Calculated properties

ScHf2Ir9 intermetallic in #123
functional: DFT (r2SCAN)
electrons per atom (filled shells, Sc 3d): 2.0
band centre from the Fermi level (filled shells, Sc 3d): -2.63 eV
electrons per atom (filled shells, Hf 5d): 3.1
band centre from the Fermi level (filled shells, Hf 5d): -3.34 eV
electrons per atom (filled shells, Ir 5d): 7.9
band centre from the Fermi level (filled shells, Ir 5d): -2.99 eV

CaRh4P3 in P4/mmm
functional: DFT (r2SCAN)
electrons per atom (filled shells, Rh 4d): 8.3
band centre from the Fermi level (filled shells, Rh 4d): -3.52 eV
electrons per atom (filled shells, P 3p): 3.5
band centre from the Fermi level (filled shells, P 3p): -5.63 eV

KSbTe2S6 in R3
functional: r2SCAN+rVV10
electrons per atom (filled shells, K 3p): 6.0
band centre from the valence band top (filled shells, K 3p): -13.15 eV
electrons per atom (filled shells, Sb 5s): 1.9
band centre from the valence band top (filled shells, Sb 5s): -8.03 eV
electrons per atom (filled shells, Sb 5p): 2.3
electrons per atom (filled shells, Te 5s): 1.8

Mg2Co5SnB2 in P4/mbm
functional: DFT (r2SCAN)
electrons per atom (filled shells, B 2p): 2.8
band centre from the Fermi level (filled shells, B 2p): -4.18 eV

Ir2In2Ga in Immm
functional: DFT (r2SCAN)
electrons per atom (filled shells, Ga 4s): 1.1
band centre from the Fermi level (filled shells, Ga 4s): -7.15 eV
electrons per atom (filled shells, Ga 4p): 2.0
band centre from the Fermi level (filled shells, Ga 4p): -4.72 eV

Ni2FeTi3(PO4)6 in #146
functional: r2SCAN+U
electrons per atom (filled shells, Ni 3d): 8.2
band centre from the valence band top (filled shells, Ni 3d): -5.48 eV
electrons per atom (filled shells, Fe 3d): 6.1
band centre from the valence band top (filled shells, Fe 3d): -3.53 eV
electrons per atom (filled shells, Ti 3d): 1.9
band centre from the valence band top (filled shells, Ti 3d): -6.68 eV

Nb2PtAu intermetallic in #139
functional: DFT (r2SCAN)
electrons per atom (filled shells, Nb 4d): 4.3
band centre from the Fermi level (filled shells, Nb 4d): -2.48 eV
electrons per atom (filled shells, Pt 5d): 8.9
band centre from the Fermi level (filled shells, Pt 5d): -3.97 eV
electrons per atom (filled shells, Au 5d): 9.4
band centre from the Fermi level (filled shells, Au 5d): -5.72 eV

La3RuCu in P-1
functional: DFT (r2SCAN)
electrons per atom (filled shells, La 5d): 2.3
band centre from the Fermi level (filled shells, La 5d): -1.68 eV
electrons per atom (filled shells, La 4f): 0.2
band centre from the Fermi level (filled shells, La 4f): -1.63 eV
electrons per atom (filled shells, Ru 4d): 7.4
band centre from the Fermi level (filled shells, Ru 4d): -2.05 eV

CoIn2Sn intermetallic in #63
functional: DFT (r2SCAN)
electrons per atom (filled shells, Co 3d): 8.0
band centre from the Fermi level (filled shells, Co 3d): -1.69 eV
electrons per atom (filled shells, In 5s): 1.2
band centre from the Fermi level (filled shells, In 5s): -5.33 eV
electrons per atom (filled shells, In 5p): 1.9
band centre from the Fermi level (filled shells, In 5p): -3.32 eV

V5Fe5Si6 in Amm2
functional: DFT (r2SCAN)
electrons per atom (filled shells, V 3d): 4.0
band centre from the Fermi level (filled shells, V 3d): -1.94 eV
electrons per atom (filled shells, Fe 3d): 6.9
band centre from the Fermi level (filled shells, Fe 3d): -2.80 eV
electrons per atom (filled shells, Si 3p): 3.1
band centre from the Fermi level (filled shells, Si 3p): -4.50 eV

tellurium tetraiodide (TeI4) in #2
functional: r2SCAN+rVV10
electrons per atom (filled shells, Te 5s): 2.0
band centre from the valence band top (filled shells, Te 5s): -11.54 eV
electrons per atom (filled shells, Te 5p): 3.3
electrons per atom (filled shells, I 5p): 5.2
band centre from the valence band top (filled shells, I 5p): -1.40 eV

Hf3SnN2 (hafnium tin nitride) in #194
functional: DFT (r2SCAN)
electrons per atom (filled shells, N 2p): 4.1
band centre from the Fermi level (filled shells, N 2p): -5.83 eV